Within r2SCAN, the point defect Ge_Al (site 2 of 2) in ordered In₀.₅Al₀.₅Sb [R3m, rhombohedral] (1 in 8) is found to have a lattice constant a of 4.515 Å, a unit cell dimension c of 44.09 Å, an average bond length at the dopant site (4 nearest neighbors) of 2.762 Å and a ΔV/V (per-atom volumes) of 0.571 %.

Within mBEEF, the (010) surface of Ag2ZnSiS4 [Pmn21] (13.8 Å film) (remark: doubtful: it includes the strain energy of another functional's geometry) is found to have a surface energy γ of 0.17 J m⁻².

Within PBEsol, Ga5Sb3Se3 [Pmm2] is found to have a formation energy of -0.28 eV atom⁻¹.

Within HSE06, LaRhIn₂ [Cmcm, orthorhombic] is found to have a theoretical band gap E_g of 0.00 eV.

an ordered Cd₀.₆Zn₀.₄Se₀.₂Te₀.₈(010) slab [Imm2, orthorhombic] (6.6 Å film) was studied in HISS, where its theoretical band gap E_g equals 2.28 eV.

A neutral Cl interstitial in Cd3AsCl2Br [Pm] (28-atom cell, from the pure elements) was studied in r2SCAN+D4 (remark: doubtful: it includes the strain energy of another functional's geometry), where its ΔE_f equals -0.85 eV.

Within r2SCAN, Cl substituting for Se (site 6 of 6) in YTlP2Se6 [P21] (4.17% Cl) is found to have a total spin moment per cell of 1 Bohr magnetons and a largest on-site spin moment of 0.199 Bohr magnetons.

The neutral point defect Hᵢ in Pt₈Cu [I4/mmm, tetragonal] (27-atom cell, Pt-rich) was studied in SG4 (remark: doubtful: it includes the strain energy of another functional's geometry), where its ΔE_f equals 0.31 eV.

Vanadium at the Mo position (next to 4 S and 2 Te) in a sheet of ordered MoS₁.₅Te₀.₅ (1 in 12) was studied in HISS (remark: doubtful), where its conduction band minimum below the vacuum level equals 5.73 eV.

a V₇Ge(100) slab [I4/mmm, tetragonal] (4.2 Å film) was studied in r2SCAN, where its DOS within ~0.2 eV of E_F equals 1.017 states/eV per atom.

Within HSE06, a Mg₄RhNi(100) slab [I422, tetragonal] (9.3 Å film) (remark: doubtful) is found to have a DOS within ~0.2 eV of E_F of 0.352 states/eV per atom.

Within SCAN+rVV10, the point defect Rh_Si in B20 NiSi (1 in 16) (remark: doubtful: it includes the strain energy of another functional's geometry) is found to have a substitution energy E_sub of -1.90 eV.

a Rh₄Ni(0001) slab [R-3m, rhombohedral] (10.7 Å film) was studied in PBEsol+DMFT, where its largest local d moment surviving at long times in the paramagnet equals 0.282 Bohr magnetons, its largest instantaneous d-electron local moment equals 1.348 Bohr magnetons and its quasiparticle mass renormalisation equals 1.450.

Ge7S2Se4Te [Cm] was studied in GW (G0W0 from r2SCAN) (remark: doubtful), where its theoretical HOMO-LUMO energy gap ΔE_HL equals 0.180 eV.

The (010) surface of Pd3Ag2Sn [Cmmm] (6.1 Å film) was studied in r2SCAN, where its mean nearest-neighbour distance equals 2.745 Å, its distance between the top and bottom atomic planes of the slab equals 4.417 Å and its shortest interatomic contact equals 2.643 Å.

The neutral point defect V_C (next to 3 Nb and 3 W) in Nb₂WAlC₂ [P6₃mc, hexagonal] (48-atom cell) was studied in PBEsol, where its DOS within ~0.4 eV of E_F equals 0.376 states/eV per atom.